{"compound": "a-InGaZnO (In:Ga:Zn = 3:2:1)", "system": "O atom (bonded to 3 In and 1 Zn at 1.94 to 2.54 Å), no defects, quench #4", "method": "r²SCAN", "remark": "such values missed their lab check; a learned potential made the glass", "oxygen-17 quadrupolar coupling C_Q [MHz]": 4.73, "quadrupolar asymmetry parameter ηQ": 0.61}
{"compound": "a-In-Ga-O (cation ratio In:Ga = 1:5)", "system": "O atom (bonded to 1 In and 2 Ga; 1.74 Å from the defect) at interstitial H (charge -1; as a hydroxyl; nearest metals In at 2.5 Å, Ga at 2.6 Å, Ga at 2.6 Å, In at 3.0 Å and Ga at 3.2 Å)", "method": "HSE06 on r2SCAN geometries", "remark": "such values missed their lab check; a learned potential made the glass; metals trap two of the electrons, and in HSE06 such forms are almost never as stable as charge +1", "oxygen-17 quadrupolar coupling C_Q [MHz]": 4.05}
{"compound": "a-InGaZnO (In:Ga:Zn = 2:1:3)", "system": "O atom (bonded to 1 In, 1 Ga and 2 Zn at 1.94 to 2.27 Å), no defects, quench #6", "method": "HSE06 on r2SCAN geometries", "remark": "such values missed their lab check; a learned potential made the glass; the sign means little, as η is near 1", "oxygen-17 quadrupolar coupling C_Q [MHz]": -2.06}